According to HSE06, vacant O site near the boundary between non-crystalline HfO<sub>2</sub> and non-crystalline In<sub>2</sub>O<sub>3</sub> (d = 1.0 Å from interface 1 into a-HfO<sub>2</sub>, first shell 3 Hf / 1 In) (remark: one site in one model) has a net spin polarization N↑ − N↓ in charge state +1 of 1 μB, a smallest Hf-Hf interatomic distance across the vacant site (charge state +1) of 3.48 angstrom and a largest local magnetic moment by Hirshfeld analysis, on In, charge state +1 of 0.31 μB. At the HSE06 level, Ga_i near the a-Al<sub>2</sub>O<sub>3</sub>/a-InGa<sub>3</sub>Zn<sub>2</sub>O<sub>8</sub> interface (1.3 Å into the amorphous InGa3Zn2O8 from interface 1, bonded to 4 O at charge +3, bonded to 1 Ga + 3 O at charge +1) (remark: one site in one model; the defect moves or rebonds away from this site) shows a net spin polarization N↑ − N↓ in charge state +2 of 1 μB, a nearest-neighbor distance of the Ga atom, to O, charge state +2 of 1.857 angstrom, an atomic charge of Ga in the intrinsic atomic orbital basis, charge state +2 of 0.90 e and a largest local magnetic moment by Hirshfeld analysis, on Ga, charge state +2 of 0.38 μB. According to HSE06, interstitial O near the HfO<sub>2</sub>/GaN(0001) interface (0.3 Å into the GaN from interface 1, the Ga face, (0001), of GaN against HfO2, bonded to 1 Ga + 1 N at charge 0, bonded to 1 Ga + 2 Hf at charge -2) (remark: one site in one model) has a net spin polarization N↑ − N↓ in charge state 0 of 0.00 μB, a nearest-neighbor distance of the O atom, to N, charge state 0 of 1.465 angstrom and an atomic charge of O in the intrinsic atomic orbital basis, charge state 0 of -0.52 e. At the HSE06 level, a Si dangling bond (backed by two Si and one Ge, a centre of the Pb family) with Al in place of the Si near the interface of SiO<sub>2</sub> on pseudomorphic Si<sub>0.75</sub>Ge<sub>0.25</sub>(001) with the in-plane lattice constant of Si (0.9 Å from interface 1 on the Si<sub>0.75</sub>Ge<sub>0.25</sub> side) (remark: one site in one model) shows a net spin polarization N↑ − N↓ in charge state 0 of 0.00 μB, a nearest-neighbor distance of the Al atom, to Si, charge state 0 of 2.360 angstrom and an atomic charge of Al in the intrinsic atomic orbital basis, charge state 0 of 0.23 e. At the HSE06 level, V_O with added N near the a-SiO<sub>2</sub>/a-InGaZnO<sub>4</sub> interface (model 2) (at a depth of 0.5 Å in amorphous InGaZnO<sub>4</sub> from interface 2) (remark: one site in one model) shows a net spin polarization N↑ − N↓ in charge state +5 of 0.00 μB, a nearest-neighbor distance of the N atom, to O, charge state +5 of 1.187 angstrom and an atomic charge of N in the intrinsic atomic orbital basis, charge state +5 of 0.29 e. At the RPBE-D3(0) on r2SCAN+rVV10 geometries level, one S atom on free-standing graphene with a trivacancy (at the saddle point for passage through the sheet) (remark: bonds of the sheet break open; the top is a crossing of two spin states, not a saddle) shows a magnetic moment from the integrated net spin density of 2 μB. According to HSE06, a Si dangling bond (backed by three C) with added O near the interface of nitrided SiO2 on the polar faces of 4H-SiC (0.7 Å into the 4H-SiC from interface 1, the Si face, (0001), of 4H-SiC against nitrided SiO2) (remark: one site in one model) has a net spin polarization N↑ − N↓ in charge state 0 of 1 μB, a nearest-neighbor distance of the O atom, to Si, charge state 0 of 1.645 angstrom, an atomic charge of O in the intrinsic atomic orbital basis, charge state 0 of -0.52 e and a largest local magnetic moment by Hirshfeld analysis, on O, charge state 0 of 0.78 μB. At the HSE06 level, H-decorated O vacancy near the interface of amorphous Hf<sub>0.5</sub>Zr<sub>0.5</sub>O<sub>2</sub> on amorphous SiO<sub>2</sub> (at a depth of 0.3 Å in amorphous Hf<sub>0.5</sub>Zr<sub>0.5</sub>O<sub>2</sub> from interface 1) (remark: one site in one model) shows a net spin polarization N↑ − N↓ in charge state 0 of 1 μB, a nearest-neighbor distance of the H atom, to Si, charge state 0 of 1.495 angstrom, an atomic charge of H in the intrinsic atomic orbital basis, charge state 0 of -0.20 e and a largest local magnetic moment by Hirshfeld analysis, on Zr, charge state 0 of 0.58 μB. At the HSE06 level, H_i close to the Ge(001)–SiO<sub>2</sub> boundary (2.4 Å deep in the amorphous SiO<sub>2</sub> measured from interface #2, number of bonds: 1 to O for charge +1 e, 1 to H for charge -1 e) (remark: one site in one model; the defect moves or rebonds away from this site) shows a net spin polarization N↑ − N↓ in charge state -1 of 0.00 μB, a shortest interatomic distance from the H atom to a bonded neighbor, H, charge state -1 of 0.745 angstrom and an atomic charge of H in the intrinsic atomic orbital basis, charge state -1 of 0.01 e. According to rev-vdW-DF2 on r2SCAN+rVV10 geometries, a defect-free freestanding 1H-WS<sub>2</sub> monolayer with one P atom on it (at the saddle point for passage through the sheet) (remark: the spin state depends on the k-mesh) has a magnetic moment from the integrated net spin density of 1 μB. At the HSE06 level, the oxygen vacancy near the interface between Al<sub>2</sub>O<sub>3</sub> and As-terminated In<sub>0.5</sub>Ga<sub>0.5</sub>As(001) (1.8 Å into amorphous Al<sub>2</sub>O<sub>3</sub> from interface 1, the upper As-terminated In<sub>0.5</sub>Ga<sub>0.5</sub>As(001) face against Al<sub>2</sub>O<sub>3</sub>, site bonded to 4 Al) (remark: one site in one model) shows a net spin polarization N↑ − N↓ in charge state -1 of 1 μB, a smallest Al-Al interatomic distance across the vacant site (charge state -1) of 2.61 angstrom and a largest local magnetic moment by Hirshfeld analysis, on Al, charge state -1 of 0.18 μB. According to HSE06, substitutional N on the O site near the interface of SiO<sub>2</sub> on the polar faces of GaN (a-SiO<sub>2</sub>/GaN(0001) Ga-face, interface 1, 2.3 Å into the a-SiO<sub>2</sub>, site bonded to 2 Si) (remark: one site in one model) has a net spin polarization N↑ − N↓ in charge state -1 of 0.00 μB, a nearest-neighbor distance of the N atom, to Si, charge state -1 of 1.733 angstrom and an atomic charge of N in the intrinsic atomic orbital basis, charge state -1 of -1.06 e. At the HSE06 level, V_O defect in the interface region of HfSiO<sub>4</sub> on Si(001) (2.9 Å deep in a-HfSiO<sub>4</sub> on the lower Si(001) face, interface 2, 3 Hf neighbours) (remark: one site in one model) shows a net spin polarization N↑ − N↓ in charge state +2 of 0.00 μB and a smallest Hf-Hf interatomic distance across the vacant site (charge state +2) of 3.36 angstrom. According to HSE06, near-interface V_P, fully strained (pseudomorphic) In<sub>0.5</sub>Ga<sub>0.5</sub>As on InP(001) (2.3 Å inside the InP layer from interface no. 1, 4-fold In coordination) (remark: one site in one model) has a net spin polarization N↑ − N↓ in charge state +2 of 1 μB, a smallest In-In interatomic distance across the vacant site (charge state +2) of 4.47 angstrom and a largest local magnetic moment by Hirshfeld analysis, on In, charge state +2 of 0.25 μB. At the HSE06 level, a P vacancy near the interface of pseudomorphic In0.5Ga0.5P on GaAs(001) (6.3 Å into the In0.5Ga0.5P from interface 1, at a site bonded to 2 Ga + 2 In) (remark: one site in one model) shows a net spin polarization N↑ − N↓ in charge state 0 of 1 μB, a smallest In-In interatomic distance across the vacant site (charge state 0) of 3.00 angstrom and a largest local magnetic moment by Hirshfeld analysis, on Ga, charge state 0 of 0.35 μB. According to HSE06, V_O plus 2 N replacing 2 neighboring O, near the a-HfO<sub>2</sub>/a-SiO<sub>2</sub> heterointerface (at a depth of 0.3 Å in amorphous HfO<sub>2</sub> from interface 1) (remark: one site in one model) has a net spin polarization N↑ − N↓ in charge state -2 of 0.00 μB. At the HSE06 level, O_i near the a-ZrO<sub>2</sub>/a-Al<sub>2</sub>O<sub>3</sub> interface (inside the amorphous Al<sub>2</sub>O<sub>3</sub> film, 2.6 Å off interface 2, +2 state bonded to 2 aluminum and 1 oxygen, -2 state bonded to 3 aluminum) (remark: one site in one model; the defect moves or rebonds away from this site; its depth differs with its charge) shows a net spin polarization N↑ − N↓ in charge state -1 of 1 μB, a nearest-neighbor distance of the O atom, to Al, charge state -1 of 1.800 angstrom, an atomic charge of O in the intrinsic atomic orbital basis, charge state -1 of -0.89 e and a largest local magnetic moment by Hirshfeld analysis, on O, charge state -1 of 0.72 μB. According to HSE06, interstitial Si near the interface of SiO2 on Si3N4 (2.3 Å into the amorphous Si3N4 from interface 1, bonded to 2 N at charge +2, bonded to 1 N + 3 Si at charge -2) (remark: one site in one model; its rebonding leaves an atom further out short of a bond) has a net spin polarization N↑ − N↓ in charge state +2 of 0.00 μB, a nearest-neighbor distance of the Si atom, to N, charge state +2 of 1.805 angstrom and an atomic charge of Si in the intrinsic atomic orbital basis, charge state +2 of 0.76 e. At the HSE06 level, H_i close to the Si(001)–Al<sub>2</sub>O<sub>3</sub> boundary (0.2 Å into the amorphous Al2O3 from interface 1, the upper (001) face of Si against Al2O3, bonded to 1 O at charge +1, bonded to 1 Si at charge -1) (remark: one site in one model; its rebonding leaves an atom further out short of a bond) shows a net spin polarization N↑ − N↓ in charge state 0 of 1 μB, a nearest-neighbor distance of the H atom, to Si, charge state 0 of 1.468 angstrom, an atomic charge of H in the intrinsic atomic orbital basis, charge state 0 of -0.06 e and a largest local magnetic moment by Hirshfeld analysis, on Si, charge state 0 of 0.52 μB. According to HSE06+D3(BJ), a dangling bond on oxygen bridging two aluminum atoms, with hydrogen introduced, near the interface of an amorphous Al<sub>2</sub>O<sub>3</sub> film on a single layer of WSe<sub>2</sub> (at a depth of 1.3 Å in amorphous Al<sub>2</sub>O<sub>3</sub> from interface 1) (remark: one site in one model) has a net spin polarization N↑ − N↓ in charge state 0 of 0.00 μB. According to HSE06, V_N near the Al<sub>0.5</sub>Ga<sub>0.5</sub>N/GaN(0001) interface, with the Al<sub>0.5</sub>Ga<sub>0.5</sub>N pseudomorphic (3.5-Å depth in Al<sub>0.5</sub>Ga<sub>0.5</sub>N relative to interface 1, where Al<sub>0.5</sub>Ga<sub>0.5</sub>N meets the (0001) Ga-face of GaN, 2 bonds to Al and 2 to Ga) (remark: one site in one model) has a net spin polarization N↑ − N↓ in charge state -1 of 0.00 μB and a shortest Al-Ga distance across the vacancy in charge state -1 of 2.73 angstrom. At the HSE06 level, O interstitial near the interfaces of Hf<sub>0.5</sub>Zr<sub>0.5</sub>O<sub>2</sub> on SiO<sub>2</sub> on Si(001) (0.9 Å inside amorphous SiO<sub>2</sub> from interface 1 between SiO<sub>2</sub> and the upper (001) surface of Si, coordinated by 2 Si (q = +1) or 2 Si (q = -2)) (remark: one site in one model; its rebonding leaves an atom further out short of a bond; the defect moves or rebonds away from this site) shows a net spin polarization N↑ − N↓ in charge state 0 of 0.00 μB, a nearest-neighbor distance of the O atom, to Si, charge state 0 of 1.626 angstrom, an atomic charge of O in the intrinsic atomic orbital basis, charge state 0 of -0.92 e and a largest local magnetic moment by Hirshfeld analysis, on Si, charge state 0 of -0.17 μB. According to HSE06-D3(BJ) on r2SCAN+rVV10 geometries, one B atom on free-standing monolayer H-phase WSe<sub>2</sub> with the closest cross-face pair of Se vacancies (at the saddle point for passage through the sheet) (remark: bonds of the sheet break open) has a magnetic moment from the integrated net spin density of 1 μB and a computed HOMO–LUMO gap at the Γ point in a periodic sheet of 79 atoms of 0.70 eV. At the HSE06 level, an interfacial N dangling bond backed by two Si and one Ga, with H added, in Si<sub>3</sub>N<sub>4</sub> on the polar faces of Al<sub>0.25</sub>Ga<sub>0.75</sub>N (1.1 Å on the a-Si<sub>3</sub>N<sub>4</sub> side of interface 1, Al<sub>0.25</sub>Ga<sub>0.75</sub>N(0001) metal face) (remark: one site in one model) shows a net spin polarization N↑ − N↓ in charge state +1 of 1 μB and a largest local magnetic moment by Hirshfeld analysis, on N, charge state +1 of 0.61 μB. At the HSE06 level, vacant O site near the boundary between non-crystalline La<sub>2</sub>O<sub>3</sub> and non-crystalline HfO<sub>2</sub> (4-coordinated site (all La) in amorphous La<sub>2</sub>O<sub>3</sub>, 5.7 Å away from interface 1) (remark: one site in one model) shows a net spin polarization N↑ − N↓ in charge state -1 of 1 μB, a smallest La-La interatomic distance across the vacant site (charge state -1) of 3.71 angstrom and a largest local magnetic moment by Hirshfeld analysis, on La, charge state -1 of 0.21 μB. According to HSE06, a missing oxygen atom with 2 added fluorine atoms near the Si(001)/Si<sub>4</sub>O<sub>5</sub>N<sub>2</sub> interface (distance from interface 2 into the Si: 0.6 Å) (remark: one site in one model) has a net spin polarization N↑ − N↓ in charge state 0 of 0.00 μB. According to HSE06, a vacant In site near the interface of HfO<sub>2</sub> with In-terminated InAs(001) (interface 2: lower cation-terminated InAs(001) against HfO<sub>2</sub>, depth in InAs: 1.0 Å, nearest neighbors of site: 2 As + 2 O) (remark: one site in one model; the defect moves or rebonds away from this site) has a net spin polarization N↑ − N↓ in charge state -1 of 0.00 μB and a shortest O-As distance across the vacancy in charge state -1 of 1.77 angstrom. According to HSE06, an N dangling bond backed by two Si and one Ga, with the N replaced by S, near the Si<sub>3</sub>N<sub>4</sub>/polar GaN interfaces (interface 1 between GaN (Ga face, (0001)) and amorphous Si<sub>3</sub>N<sub>4</sub>, 1.3 Å into the Si<sub>3</sub>N<sub>4</sub>) (remark: one site in one model) has a net spin polarization N↑ − N↓ in charge state 0 of 0.00 μB, a nearest-neighbor distance of the S atom, to Si, charge state 0 of 2.097 angstrom and an atomic charge of S in the intrinsic atomic orbital basis, charge state 0 of -0.24 e. At the HSE06 level, interstitial H near the HfO<sub>2</sub>/Ga-terminated GaAs(001) interface (2.5 Å into the GaAs from interface 2, the lower cation-terminated (001) face of GaAs against HfO2, bonded to 1 As at charge +1, bonded to 1 Ga at charge -1) (remark: one site in one model) shows a net spin polarization N↑ − N↓ in charge state 0 of 1 μB, a nearest-neighbor distance of the H atom, to Ga, charge state 0 of 1.669 angstrom, an atomic charge of H in the intrinsic atomic orbital basis, charge state 0 of -0.08 e and a largest local magnetic moment by Hirshfeld analysis, on As, charge state 0 of 0.44 μB. At the HSE06 level, vacancy–substitutional complex V_S–Al_Mo in a freestanding 2H-MoS<sub>2</sub> sheet (remark: may be a broken-symmetry spin state; such sites, shapes and spins missed their lab check) shows a μ<sub>spin</sub>, net, at charge +1 of 0.0 μB. At the HSE06 level, a Si dangling bond (backed by three Si, a centre of the Pb family) with Sb in place of the Si near the interface of structural model 3 of the Si(001)/SiO<sub>2</sub> interface (distance from interface 1 into the Si: 0.9 Å) (remark: one site in one model) shows a net spin polarization N↑ − N↓ in charge state 0 of 0.00 μB, a nearest-neighbor distance of the Sb atom, to Si, charge state 0 of 2.533 angstrom and an atomic charge of Sb in the intrinsic atomic orbital basis, charge state 0 of 0.06 e.